Calculated properties

compound, space group, case, method, remark, result
monoclinic gallia, -, "W-for-Ga substitution (WGa), charge +1, spin 1, on the Ga site with 6 O at a mean 2.00 Å, about C1 symmetry, nucleus: Ga with 4 O at 1.82 to 1.87 Å, 3.36 Å from the atom with the most spin", r2SCAN on HSE06 geometries, the isotropic part lacks core polarization; in a test radical the isotropic part was over 25% off the all-electron value, Fermi contact term for ⁶⁹Ga 46.7 MHz; axial hyperfine coupling constant b of ⁶⁹Ga (with A∥ = a + 2b) 1.68 MHz
a-In-Zn-O (cation ratio In:Zn = 1:3), -, "Zn atom (bonded to 4 O; 3.80 Å from the defect) at interstitial H (charge +1; as a hydroxyl; nearest metals Zn at 2.3 Å, Zn at 2.4 Å, Zn at 2.5 Å, Zn at 2.8 Å and In at 3.3 Å)", LAK on r2SCAN geometries, "such values missed their lab check; a learned potential made the glass; includes a lasting rearrangement of the glass; the sign means little, as η is near 1", ⁶⁷Zn NQCC (C_Q) 24.7 MHz
Ir, Fm-3m, "cleavage through a sheet of As on Ir sites in the (111) plane, 3.91 As per nm² or 1 per 4 primitive cells of the plane, neutral cell, cut between atomic planes 2.22 Å apart, with As on the relaxed surface after cleaving", r²SCAN, -, work function Φ (of the face with As) 5.07 eV
a-Ga-Zn-O (cation ratio Ga:Zn = 1:5), -, "Zn atom (bonded to 4 O; 2.57 Å from the defect) (the higher in coupling of 2 such) at interstitial H (charge +1; as a hydroxyl; nearest metals Zn at 2.3 Å, Zn at 2.3 Å, Zn at 2.5 Å, Zn at 2.6 Å and Zn at 2.6 Å)", HSE06 on r2SCAN geometries, such values missed their lab check; a learned potential made the glass, ⁶⁷Zn NQCC (C_Q) 31.9 MHz
titanium disilicide, Cmcm, "interstitial C neighboring a Si vacancy defect (C_i–Vac_Si), vacancy on the 4c Si site whose nearest neighbor is Si at 2.51 Å, in a hole beside the vacant site", PBEsol, not checked against measurements, "formation energy relative to that of C on Si's site, at the 4c Si site whose nearest neighbor is Si at 2.51 Å -0.31 eV; ΔE_f relative to the most stable C site (Ti-rich limit set by E_f = 0 for a native defect) 0.84 eV; ΔE_f relative to the most stable C site (Si-rich limit set by E_f = 0 for a native defect) 1.61 eV; formation energy above that of the most favorable C site, for chemical potentials at the middle of their allowed range 0.84 eV"
WSi2, I4/mmm, stoichiometric crystal, PBEsol + transition-state theory with r2SCAN vibrations, the same calculation in r2SCAN missed its lab check on diffusion in compounds; a lower path may exist; may not be converged with the cell's size, "Arrhenius activation energy of the c-axis mass-transport diffusion coefficient of complete formula units (not a tracer coefficient) at 300 °C 8.31 eV; base-10 logarithm of the formula-unit diffusion coefficient for net, non-tracer transport parallel to c, in cm²/s, at 100 °C -109.7; base-10 logarithm of the formula-unit diffusion coefficient for net, non-tracer transport parallel to c, in cm²/s, at 300 °C -70.6; base-10 logarithm of the formula-unit diffusion coefficient for net, non-tracer transport parallel to c, in cm²/s, at 400 °C -59.7"
"bare CoSi2(111), ending in a Si-Co-Si trilayer", -, "ordered monolayer of the carboxylic acid C11H5F17O2 (R-COOH → RCOO* + ½ H2, R = 1H,1H,2H,2H-perfluorodecyl), 2.73 molecules per nm², 1 per cell", optB88-vdW on rev-vdW-DF2 geometries, this kind of calculation missed its lab check; such changes were mostly too negative; noisy by about 0.05 eV, ΔΦ -1.28 eV
additional zirconium atom in the amorphous Si3N4 matrix, -, "charge 0, mean over cells", r²SCAN, a learned potential made the glass; the guest binds to a flaw of the glass in some cells, Bader net charge q_B of Zr at the initial site of the migration path 2.11 e; N↑ − N↓ in the initial state of migration 0.0 Bohr magnetons; shortest interatomic distance to Zr in the initial state of migration 2.12 Å; E_strain of the glass (initial state of migration) 8.25 eV
Ga7AlAs8, F-43m, "Pd on Al's site, an ordered alloy, in the growth that favours it most, with chemical potentials relative to the elements of -0.75 eV for Pd and -1.11 eV for Al", r2SCAN with HSE06 band edges, not checked against measurements, formation energy at the VBM for charge state 0 2.05 eV; formation energy at the VBM for charge state -1 2.75 eV; formation energy (E_F = E_g/2) 2.00 eV
monoclinic zirconium oxide, -, Y-for-Zr substitution (YZr), r2SCAN with HSE06 band edges, a further charge may be stable; this method missed its lab check, highest stable charge state 1 e; q_min (lowest stable charge state) -1 e
polar orthorhombic (Pca21) HfO2 with Ba on 6.25% of the cation sites and Ta on 12.5% of the cation sites, -, "stress-free, one quasi-random Hf26Ta4Ba2O64 cell", r2SCAN+rVV10, not checked against measurements, mean optical dielectric constant 4.86
the aqueous cleavage of the Ge-Si bond of GeH2(SiH3)-SiH3 (a cluster model of SiGe) by OH⁻, -, "2 further explicit waters, etchant at 1 mol/L, direct path with no adduct", ωB97M-V/C-PCM//B3LYP-D4, this method missed its lab check; the change with temperature is unreliable; ωB97M-V's barriers for Ge and SiGe are far above those from measured etch rates, log10 of the per-bond transition state theory rate in s⁻¹ at 80 °C in 1 M etchant -2.8
the reaction CHCCHCCF2* → CCCHCCF2* + H* on Al/Cu-terminated θ-CuAl2(101), -, -, RPBE//rev-vdW-DF2, the surface itself rearranges, "forward activation barrier from the adsorbed reactant 1.32 eV; transition-state level on the energy profile, with the gas-phase reactant as zero -0.47 eV"
HfZrO4, Pc, "Al on Hf's site next to Al on Hf's site, polar orthorhombic phase, Hf and Zr in alternate (001) planes, charge -1, spin 1/2, about C1 symmetry, nucleus: Al with 6 O at 1.86 to 2.03 Å, part of the defect, 1.86 Å from the atom with the most spin", HSE06, this charge is never the stable one, ²⁷Al quadrupolar coupling constant -5.95 MHz; asymmetry parameter of the electric-field-gradient (EFG) tensor 0.53; spin-up minus spin-down electron count in the atom's Voronoi cell -0.009 electrons; s-projected spin magnetization within the atom's PAW sphere -0.003 electrons; p contribution to the site's PAW-sphere spin magnetisation -0.005 electrons; d contribution to the site's PAW-sphere spin magnetisation -0.001 electrons
second transition state in the aqueous cleavage of the Si-O bond of Si(OH)3-OTi(OH)3 (a cluster model of a silicate of Ti) by HF with H3O⁺, -, "3 further explicit waters, etchant at 1 mol/L, its parts already together, associative path; at this point: Si-O breaks", B3LYP-D4/C-PCM, -, silicon–oxygen separation along the bond to the leaving group 2.287 Å; magnitude of the unstable-mode frequency 159 cm^-1
the reaction Ta(NH3)Cp(CO)2* → Ta(NH2)Cp(CO)2* + H* on N-terminated ε-TaN(10-11), -, -, r2SCAN+rVV10//rev-vdW-DF2, the same calculation in rev-vdW-DF2 missed its lab check; a bond is so stretched that an adsorbate may be little more than its pieces; a pose with a barely broken bond is lower, forward activation barrier from the adsorbed reactant 0.72 eV